Simulation summary

Crystal & Space group & Method & Remark & Energy of mixing from Al2NP and Ga2NP in the P3m1 structure [meV/atom] \\
\hline
trigonal ordered Al$_{0.5}$Ga$_{1.5}$NP & P3m1 & WC & doubtful: it includes the strain energy of another functional's geometry & 19.82 \\